Computed values

r2SCAN+rVV10 gives orthorhombic BiSeCl (Pnma, No. 62) a volume of 27 A^3/atom. r2SCAN+rVV10 gives tetragonal Tl$_{4}$BaCl$_{6}$ (P4/mmm, No. 123) a volume of 29 A^3/atom. AMSET without the carriers' screening of phonons (r2SCAN's bands fitted to HSE06's, with spin-orbit coupling) gives trigonal AcGaAlH (P3m1, No. 156) (temperature: 300, bands: hse06, carriers: holes, doping: 19) a p-type Seebeck coefficient S (10¹⁹ cm⁻³, 300 K, AMSET) of 123 uV/K. phonons at Γ and the response to a field (PBEsol) gives rhombohedral TlErTe$_{2}$ (R$\bar{3}$m, No. 166) (temperature: 600, carriers: holes, doping: 19) a static dielectric constant used in AMSET of 22.6 and an effective PO phonon energy ħω_PO of 15 meV.